Computed values

* AlTeBr [Pca21], orbitals: Al Br Te: r2SCAN+rVV10 calculated monolayer E<sub>g</sub>,dir − E<sub>g</sub> 0.07 eV, monolayer ionization potential 7.01 eV, vacuum level difference across the freestanding monolayer 0.00 eV, calculated band gap increase from bulk to freestanding monolayer 0.30 eV, isolated-layer net areal moment density m/A 0 μB per nm²
* thallium fluoride-I: optB86b-vdW calculated monolayer E<sub>g</sub>,dir − E<sub>g</sub> 0.00 eV, monolayer ionization potential 5.91 eV, vacuum level difference across the freestanding monolayer 0.00 eV, calculated band gap increase from bulk to freestanding monolayer 0.74 eV, isolated-layer net areal moment density m/A 0 μB per nm²
* I1 Sc1 Te1 [Pmmn], orbitals: I Sc Te: r2SCAN+D4 calculated monolayer E<sub>g</sub>,dir − E<sub>g</sub> 0.00 eV, monolayer ionization potential 5.49 eV, vacuum level difference across the freestanding monolayer 0.00 eV, calculated band gap increase from bulk to freestanding monolayer 0.12 eV, isolated-layer net areal moment density m/A 0 μB per nm²
* Cd1 I2 S3 Sb2 [C2/m]: r2SCAN+rVV10 calculated monolayer E<sub>g</sub>,dir − E<sub>g</sub> 0.00 eV, monolayer ionization potential 5.81 eV, vacuum level difference across the freestanding monolayer 0.00 eV, calculated band gap increase from bulk to freestanding monolayer -0.13 eV, isolated-layer net areal moment density m/A 0 μB per nm²
* InOI [Pmmn]: vdW-DF3-opt2 calculated monolayer E<sub>g</sub>,dir − E<sub>g</sub> 0.34 eV, monolayer ionization potential 5.92 eV, vacuum level difference across the freestanding monolayer 0.00 eV, calculated band gap increase from bulk to freestanding monolayer 0.33 eV, isolated-layer net areal moment density m/A 0 μB per nm²
* Ge1 In1 Te3 [R-3]: r2SCAN+rVV10 calculated monolayer E<sub>g</sub>,dir − E<sub>g</sub> 0.00 eV, monolayer ionization potential 5.54 eV, vacuum level difference across the freestanding monolayer 0.00 eV, calculated band gap increase from bulk to freestanding monolayer 0.44 eV, isolated-layer net areal moment density m/A 0 μB per nm²
* As5 Ga7 I2 Se2 [Imm2]: r2SCAN+rVV10 calculated monolayer E<sub>g</sub>,dir − E<sub>g</sub> 0.00 eV, monolayer ionization potential 5.99 eV, vacuum level difference across the freestanding monolayer 0.00 eV, calculated band gap increase from bulk to freestanding monolayer 0.27 eV, isolated-layer net areal moment density m/A 0 μB per nm²
* indium selenide bromide (InSeBr) [R3m]: r2SCAN+rVV10 calculated monolayer E<sub>g</sub>,dir − E<sub>g</sub> 0.36 eV, monolayer ionization potential 6.62 eV, vacuum level difference across the freestanding monolayer 0.08 eV, calculated band gap increase from bulk to freestanding monolayer 0.38 eV, isolated-layer net areal moment density m/A 0 μB per nm²
* Hg1 I2 O2 Pb2 [C2/m]: r2SCAN+rVV10 calculated monolayer E<sub>g</sub>,dir − E<sub>g</sub> 0.32 eV, monolayer ionization potential 6.04 eV, vacuum level difference across the freestanding monolayer 0.00 eV, calculated band gap increase from bulk to freestanding monolayer 0.55 eV, isolated-layer net areal moment density m/A 0 μB per nm²
* Br2 Nb1 S2 [C2/m]: r2SCAN+rVV10 calculated monolayer E<sub>g</sub>,dir − E<sub>g</sub> 0.02 eV, monolayer ionization potential 5.89 eV, vacuum level difference across the freestanding monolayer 0.00 eV, calculated band gap increase from bulk to freestanding monolayer 0.26 eV, isolated-layer net areal moment density m/A 0 μB per nm²
* Cl7 Y3 [P3m1]: r2SCAN+D4 calculated monolayer E<sub>g</sub>,dir − E<sub>g</sub> 0.00 eV, monolayer ionization potential 4.70 eV, vacuum level difference across the freestanding monolayer 0.18 eV, calculated band gap increase from bulk to freestanding monolayer 0.20 eV, isolated-layer net areal moment density m/A 0 μB per nm²